Within RPBE//r²SCAN+rVV10, the reaction BuCCH → C6H10* (in which its C bonds to the surface's N; BuCCH = 1-hexyne) on clean TiN(100) (lateral cell area: 1.16 nm²) (remark: r2SCAN+rVV10 missed its lab check on barriers) is found to have an Ea from the adsorbed state of 0.85 eV and a transition-state energy relative to the separated reactants of 1.13 eV.
The reaction N-H* + HfCp(NMe2)3 → N-Hf(C5H5)(NMe2)2* + HNMe2 (first ligand exchange) on β-Si3N4(0001) bearing 6.0 NH2 groups and 6.0 NH groups per nm² (1.50 nm² slab cell) was studied in ωB97M-V//r²SCAN+rVV10 (remark: r2SCAN+rVV10 missed its lab check on barriers; includes a rearrangement after desorption), where its ΔE‡_overall, largest rise from any state to a subsequent one, desorption step included equals 1.19 eV.
Within r²SCAN+rVV10, Si0.5Ge0.5(100)-(2×1) with one H per dimer atom, after substituting I for 1.6 H per nm² (lateral cell area of 1.23 nm²) (remark: one random arrangement of the alloy) is found to have a mean Bader charge of added I bonded to 1 Ge of -0.36 e and a mean bonded I-Ge interatomic distance, added I attached to 1 Ge of 2.554 angstrom.
An O atom (bonded to 3 Ga; to 3 Ga and 1 Zn without the defect; 3.92 Å from the defect) at interstitial H (charge -1; as a hydroxyl; nearest metals Ga at 2.4 Å, Ga at 2.5 Å, In at 2.6 Å, Ga at 2.7 Å and In at 2.9 Å) in a-InGaZnO (In:Ga:Zn = 1:4:1) was studied in LAK on r²SCAN geometries (remark: such values missed their lab check; a learned potential made the glass; metals trap two of the electrons, and in HSE06 such forms are almost never as stable as charge +1; includes a lasting rearrangement of the glass), where its C_Q(¹⁷O) equals 3.84 MHz.
Within scalar-relativistic r²SCAN, a pair of neutral Cu and In atoms in vacuum (lowest-energy spin-unrestricted solution found) is found to have a number of unpaired electrons (nα − nβ) at r = 2.2 Å of 0.00.
Within r2SCAN, the point defect Ru_Hf in HfO2 [Pca2_1, #29] (remark: the spin is unsure) is found to have a no. of unpaired electrons for defect charge -2 of 0.0, a no. of unpaired electrons for defect charge -4 of 0.0, a local magnetic moment on the Ru atom in charge state +3, within its PAW sphere of 0.84 Bohr magnetons, a local magnetic moment on the Ru atom in charge state +2, within its PAW sphere of 1.35 Bohr magnetons, a local magnetic moment on the Ru atom in charge state +1, within its PAW sphere of 2.11 Bohr magnetons and a local magnetic moment on the Ru atom in charge state 0, within its PAW sphere of 1.56 Bohr magnetons.
Within RPBE ΔSCF on r²SCAN+rVV10 geometries, a C atom (bonded to O and S) of gaseous carbonyl sulfide (COS) (isolated molecule) is found to have a C 1s CEBE (vs. vacuum, calibrated to one measured line) of 295.03 eV and a C 1s chemical shift referenced to the carbon atom bonded to 4 H in the free CH4 molecule of 4.19 eV.
Within r2SCAN, Ti interstitial migration in m-ZrO2 (path: the lowest for long-range travel along one line, charge +4) (remark: a rival form or path lies close; not checked against measurements) is found to have a ΔP_min, lowest principal value of the transition-state elastic dipole tensor less the orientational average of the ground-state one (P > 0 for expansion) of -7.8 eV, an intermediate principal value of the saddle-point elastic dipole tensor relative to the orientation-averaged ground state (positive = expansive) of 11.7 eV and a largest principal value of the saddle-point elastic dipole tensor relative to the orientationally averaged ground-state dipole tensor (positive for lattice expansion) of 22.7 eV.
Within ωB97M-V//PBE0-D3(BJ), the gas-phase reaction Mo2O4I4 → 2 MoO2I2 (remark: not checked against measurements) is found to have an enthalpy change of dissociation at 298 K of 25.7 kJ mol⁻¹.
Within r2SCAN, an O atom (neighbours Ga at 1.84 Å (which has 3 O), Ga at 1.98 Å (5 O), Zn at 1.98 Å (4 O); 2.78 Å from the defect) at an O vacancy holding one H (charge 0; as H on metal; the missing O was bonded to 2 Ga and 1 Zn; nearest metals Ga at 1.6 Å, Ga at 2.0 Å, Zn at 2.2 Å, Ga at 3.3 Å and Ga at 3.5 Å) in amorphous Ga-Zn oxide (Ga:Zn = 1:1) (remark: not checked against measurements; a learned potential made the glass; it may ionize in a larger cell; this form is never the stable one in HSE06) is found to have a Fermi contact coupling A_iso of ¹⁷O of -74.0 MHz, a smallest-magnitude principal component of the oxygen-17 hyperfine interaction of -62.0 MHz, a ¹⁷O hyperfine tensor eigenvalue of second-largest magnitude of -63.0 MHz and a principal ¹⁷O HFCC (largest in magnitude) of -99.0 MHz.
the gas-phase ligand exchange Ir(C2H4)2Cp + Al(CH3)3 → Ir(C2H4)2(CH3) + Al(CH3)2Cp was studied in PW6B95-D3(BJ)//ωB97X-D3(BJ) (remark: not checked against measurements), where its enthalpy of reaction at 298 K equals 140.2 kJ mol⁻¹.
Within ωB97M-V/SMD//B3LYP-D4, the aqueous cleavage of the Ge-O bond of Ge(OH)F2-OGe(OH)3 (a cluster model of GeO2) by HF (3 further explicit waters, etchant at 1 mol/L, associative path) (remark: this method missed its lab check) is found to have a Gibbs free energy barrier at 25 °C (largest rise from the reactants or any preceding minimum, including off-path minima) of 42.7 kJ mol⁻¹ and a log10 of the Eyring rate constant per bond (s⁻¹) at 25 °C and 1 M etchant of 5.3.